Simulation summary

[PET-OMAD-S (machine-learned potential)] LuInSe2 in R3m: G_Hill = 20.69 GPa, Hill-averaged Young's modulus = 52.93 GPa, elastic constant C11 = 58.52 GPa, elastic constant C12 = 23.94 GPa, elastic constant C13 = 27.79 GPa, elastic constant C33 = 92.95 GPa
[SevenNet-0 (machine-learned potential)] BaHgCu2P2 in P-3m1 (remark: doubtful: it relaxed to a cell whose proportions differ from the given one's by over 8%): formation energy = -0.28 eV atom⁻¹
[r2SCAN] Mn2V3AlS8 in R-3m, on the lattice of Mn2Cr3AlS8: maximum spin magnetic moment on a single atom = 4.212 Bohr magnetons
[MS2] Ge6Se5Te in C2/m, at 2 GPa: volume = 21.7 A^3/atom
[PET-OMat-S (machine-learned potential)] magnesia: G_Hill = 116.5 GPa, Hill-averaged Young's modulus = 278.7 GPa, elastic constant C11 = 271.5 GPa, elastic constant C12 = 93.16 GPa, elastic constant C44 = 139.4 GPa, Poisson's ratio from the Hill-averaged bulk and shear moduli = 0.196 [measured: shear modulus = 128 GPa (cubic, polycrystal, 293 K), Young's modulus = 332 GPa (298 K, Irtran 5), C11 = 286 GPa (single crystal, 298 K, adiabatic), C12 = 95.1 GPa (periclase, single crystal, 298 K), C44 = 156.1 GPa (single crystal, 298 K, adiabatic), Poisson's ratio = 0.173 (isotropic-solid value)]
[OFR2] HfZrTiSe6 in P312 (remark: doubtful: it includes the strain energy of another functional's geometry): formation energy = -1.37 eV atom⁻¹
[LDA] ordered PtRuGe0.5Si1.5 in Pm, on the lattice of Pt2Ni2GeSi3: DOS near E_F (about ±0.2 eV) = 0.572 states/eV per atom
[r2SCAN+SOC] Ti3Sn in Pm-3m, +0.8% biaxial strain in the (001) plane: volume = 18.0 A^3/atom